Simulation summary

Crystal	Case	Functional	Remark	Net spin on all the Hf atoms [electrons]	Net spin on all the N atoms [electrons]	Net spin on all the O atoms [electrons]	Net spin on all the Si atoms [electrons]
monoclinic hafnium oxide	Si–N defect pair (Si_Hf–N_i), q = 0, S = 1/2, approximately C1 symmetry	r2SCAN on HSE06 geometries	this charge is never the stable one	0.03	0.71	0.27	-0.01